Crystal; Space group; System; Method; Remark; ΔE_overall per atom removed [eV]
InF3 surface with (01-12) orientation; -; reaction In* + 3 F* + 3 SiBr4(g) → In vacancy + InBr3(g) + 3 SiFBr3(g) at a top In atom (originally bonded to 6 F), 1.17 nm² cell; r2SCAN+rVV10; this method missed its lab check on which materials etch; 0.93
amorphous HfF4; -; reaction Hf* + 4 F* + 3 Hacac(g) → Hf vacancy + HfF(acac)3(g) + 3 HF(g) at a top Hf atom (originally bonded to 6 F), 1.39 nm² cell; HSE06-D3(BJ)//r2SCAN+rVV10; "r2SCAN+rVV10 missed its lab check on which materials etch; one site of one small amorphous model"; 2.48
(100) surface of β-ZrF4; -; reaction Zr* + 4 F* + CH3CN(g) → Zr vacancy + ZrF4(CH3CN)(g) at a top Zr atom (originally bonded to 6 F), 1.54 nm² cell; r2SCAN+rVV10; not checked against measurements; 2.64
periodic bulk crystal of AlF3; R-3c; etch reaction AlF3(s) + 2 NMe3(g) → AlF3(NMe3)2(g); RPBE//r2SCAN+rVV10; only r2SCAN+rVV10 has a lab check's verdict; -0.07
adsorbate-free α-Al2O3(0001); -; reaction Al* + 3 HCl(g) + 2 pyridine(g) → Al vacancy holding 3 H + AlCl3(py)2(g) (py = pyridine) at a top Al atom (originally bonded to 3 O), 1.37 nm² cell; r2SCAN+rVV10; not checked against measurements; -3.94
periodic bulk crystal of ZnF2; P42/mnm; etch reaction ZnF2(s) + HCl(g) → ZnFCl(g) + HF(g); rev-vdW-DF2//r2SCAN+rVV10; only r2SCAN+rVV10 has a lab check's verdict; 1.55
HfF4 surface with (100) orientation; -; reaction Hf* + 4 F* + 3 Hhfac(g) → Hf vacancy + HfF(hfac)3(g) + 3 HF(g) at a top Hf atom (originally bonded to 6 F), 1.52 nm² cell; rev-vdW-DF2//r2SCAN+rVV10; r2SCAN+rVV10 missed its lab check on which materials etch; 2.44
chlorinated monoclinic HfO2(-111), with 9.2 Cl per nm²; -; reaction Hf* + 4 Cl* + 2 HI(g) → Hf vacancy + HfCl2I2(g) + 2 HCl(g) at a top Hf atom (originally bonded to 4 O and 3 Cl), 1.31 nm² cell; HSE06-D3(BJ)//r2SCAN+rVV10; "r2SCAN+rVV10 missed its lab check on which materials etch; includes the strain of a crowded layer; may include a rearrangement of the surface"; 2.05
bulk GaF3; R-3c; etch reaction GaF3(s) + 2 NH3(g) → GaF3(NH3)2(g); rev-vdW-DF2//r2SCAN+rVV10; only r2SCAN+rVV10 has a lab check's verdict; -0.20
fluorinated (010)-oriented beta-phase Ga2O3, fluorine areal density 11.6×10¹⁴ cm⁻²; -; reaction Ga* + 3 F* + 2 Sn(acac)2(g) → Ga vacancy + GaF(acac)2(g) + 2 SnF(acac)(g) at a top Ga atom (originally bonded to 3 F and 2 O), 1.37 nm² cell; r2SCAN+rVV10; "this method missed its lab check on which materials etch; the surface is metastable, as it has a lower form"; 3.39
bulk PbF2; Fm-3m; etch reaction PbF2(s) + CH3OH(g) → PbF(OCH3)(g) + HF(g); RPBE//r2SCAN+rVV10; only r2SCAN+rVV10 has a lab check's verdict; 1.89
CdF2 surface with (111) orientation; -; reaction Cd* + 2 F* + 2 Al(CH3)3(g) → Cd vacancy + Cd(CH3)2(g) + 2 AlF(CH3)2(g) at a top Cd atom (originally bonded to 7 F), 1.50 nm² cell; HSE06-D3(BJ)//r2SCAN+rVV10; r2SCAN+rVV10 missed its lab check on which materials etch; 1.38
SnF4 surface with (001) orientation; -; reaction Sn* + 4 F* + 2 Hhfac(g) → Sn vacancy + SnF2(hfac)2(g) + 2 HF(g) at a top Sn atom (originally bonded to 6 F), 1.65 nm² cell; rev-vdW-DF2//r2SCAN+rVV10; r2SCAN+rVV10 missed its lab check on which materials etch; 2.74
periodic bulk crystal of LaF3; P-3c1; etch reaction LaF3(s) + 2 H(Me2amd)(g) → LaF(Me2amd)2(g) + 2 HF(g) (Me2amd = N,N'-dimethylacetamidinate); RPBE//r2SCAN+rVV10; only r2SCAN+rVV10 has a lab check's verdict; 3.75
periodic bulk crystal of CuCl2; C2/m; etch reaction CuCl2(s) + 2 HI(g) → CuI2(g) + 2 HCl(g); rev-vdW-DF2//r2SCAN+rVV10; "only r2SCAN+rVV10 has a lab check's verdict; its electronic state is in doubt"; 0.71
periodic bulk crystal of NiCl2; R-3m; etch reaction NiCl2(s) + 2 iPrOH(g) → Ni(OiPr)2(g) + 2 HCl(g); RPBE//r2SCAN+rVV10; only r2SCAN+rVV10 has a lab check's verdict; 2.16